Formula  Space group  System  Functional  WF [eV]
Ta6In3C4(0001) surface  P-3m1  -  r2SCAN  4.19
TaMo3N6(11-22) surface  P63/mcm  -  r2SCAN  4.41
Th2GeC(10-14) surface  R-3m  -  r2SCAN+rVV10  3.66
Sc2Re3Os(11-20) surface  P63/mmc  -  r2SCAN  4.13
Hf2Zr5N8(0001) surface  R-3m  -  r2SCAN  5.28
TiW2B4(110) surface  P42/mmc  -  r2SCAN  4.48
Ba5Tl3O  P4/nmm  (001) surface  r2SCAN  2.53
MgPd2As(110) surface  Pnma  -  r2SCAN  4.65
TiFeCo2(104) surface  P4/mmm  -  r2SCAN  4.51
Ba2LaTh2Sb3S2(001) surface  I4/mmm  -  r2SCAN+rVV10  1.75
Ta2Co3Ga(10-10) surface  P63/mmc  -  r2SCAN  4.58
RaAcS2(101) surface  I41/amd  -  r2SCAN  1.80
HoPt  Pnma  (211) surface  r2SCAN  3.39
TiNiRh2(221) surface  Cmcm  -  r2SCAN  4.61
Ti6O2N(0001) surface  P-31m  -  r2SCAN  4.13
Eu3GaO(100) surface  P4/mbm  -  r2SCAN  2.27
Sn3Te4  R-3m  (0001) surface  r2SCAN+rVV10  4.98
Ni2Pd2Pt5(107) surface  I4/mmm  -  r2SCAN  5.18
YHfN2(10-14) surface  R-3m  -  r2SCAN  1.61
hexagonal Pd2Ge  P-62m  (30-32) surface  r2SCAN  4.65
Sr2FeMoO6  Fm-3m  (110) surface  r2SCAN  3.97
Pt5Sn2  P4/mmm  (001) surface  r2SCAN  4.95
Ni4GeSi  P21/m  (100) surface, no spin  r2SCAN  4.80
ScPt5Si(001) surface  P4/mmm  -  PBEsol  5.12